Calculated properties

isolated system of one neutral aluminum atom and one neutral silver atom, putative electronic ground state
functional: scalar-relativistic r2SCAN
highest occupied orbital energy (0.2 Å apart): -7.24 eV
highest occupied orbital energy (0.25 Å apart): -7.33 eV
highest occupied orbital energy (0.3 Å apart): -7.30 eV
highest occupied orbital energy (0.35 Å apart): -6.05 eV
highest occupied orbital energy (0.4 Å apart): -5.27 eV
highest occupied orbital energy (0.45 Å apart): -5.50 eV

loss of Cl⁻ from SnCl2(OH)2 on gas-phase electron attachment to leave neutral SnCl(OH)2
functional: CCSD(T)//ωB97X-D3(BJ)
remark: not checked against measurements
thermochemical threshold energy at 0 K: 0.19 eV

cyclo-[CCHCHCHCH] on Al-terminated Al3Ti(110)
functional: r2SCAN+rVV10//rev-vdW-DF2
remark: the same calculation in rev-vdW-DF2 missed its lab check
formation energy (against CH4(g) and H2(g)): 6.61 eV

gaseous Li(tfac), tfac: trifluoroacetylacetonato
functional: PBE0-D3(BJ)
Li-O distance (centre to ligand): 1.781 Å
intrinsic atomic orbital charge on the central Li: 0.88 e
Bader charge on the central Li: 0.91 e

polar orthorhombic Hf0.5Zr0.5O2 (space group Pca2_1) with 6.25% of the cations replaced by Y and 3.12% of the anions replaced by F, 0 GPa, Hf15Zr15Y2O62F2 quasirandom supercell, single configuration
functional: r2SCAN+rVV10
volume per cation site: 33.89 Å³
mean polar displacement of the anions from their fluorite sites: 0.285 Å

OH⁺ + ZrCl2(OH) + 2e⁻ fragmentation channel of gas-phase ZrCl2(OH)2 under electron impact
functional: ωB97M-V//ωB97X-D3(BJ)
remark: not checked against measurements
thermochemical threshold energy at 0 K: 18.35 eV

an O vacancy with added N near the interface of amorphous SiO2 on amorphous InGaZnO4, 2.2 Å into the amorphous InGaZnO4 from interface 1
functional: DFT-HSE06
remark: one site in one model; this method missed its lab check
isotropic N-14 hyperfine coupling of the atom with the most spin (charge state 0): 29.5 MHz

self-trapped holes (a peroxide at charge +2) in amorphous In-Ga oxide (In:Ga = 1:1), on atoms within a few Å of an O site at the top of the valence band, originally bonded to Ga at 1.85 Å, In at 2.02 Å, In at 2.22 Å
functional: DFT-HSE06
remark: a learned potential made the glass; not checked against measurements, and a related check on crystals missed; one site in one model
transition level below conduction band (+2/0): 1.36 eV
transition level above valence band (+2/0): 1.23 eV

Al diffusion along the coincidence interface of Cu(111) with N-terminated WC-type TaN(0001), near-coincidence 4:3 cell, rotated through 30°, TaN layer under -0.6% and -0.6% in-plane strain
functional: DFT-r2SCAN
remark: this method missed its lab check; an idealized interface
segregation energy from its most stable site in bulk Cu (negative if bound): -0.68 eV

reaction Rh(cyclo[CH2CH2CHCHCH2CHCHCH])(Cp)* → Rh(Cp)* + cyclo[CH2CH2CHCHCH2CHCHCH]* on Rh(111)
functional: harmonic transition-state theory on rev-vdW-DF2
remark: this method missed its lab check on barriers; close to its periodic image, so may depend on the cell's size; DFT didn't follow the whole path; the saddle is mainly another motion than the bond's breaking
log10 of the backward rate constant in s⁻¹ (300 °C, per site at unit coverages): 1.0

Cl on O's site in amorphous In-Ga-Zn oxide (In:Ga:Zn = 2:1:2), charge +1, as a chloride ion, with Cl bonded to Zn at 2.43 Å, In at 2.63 Å, In at 2.80 Å
functional: DFT-r2SCAN
remark: a learned potential made the glass
highest harmonic wavenumber of the defect's atoms, with the host held: 224 cm-1
Bader charge of that Cl: -0.65 e

InN(0001) with co-adsorbed H on surrounding sites, reaction GaH(g) + NH2* → NH(GaH2)* (insertion in a surface bond) at a surface In atom, 0.75 ML H coverage, H on an adjacent In, 1.30 nm² surface cell
functional: r2SCAN+rVV10
remark: the surface rearranged as it relaxed
Bader charge of the reacting N atom at the transition state: -1.34 e
Bader charge of the reacting H atom at the transition state: -0.12 e
Bader charge of the reacting Ga atom at the transition state: 1.25 e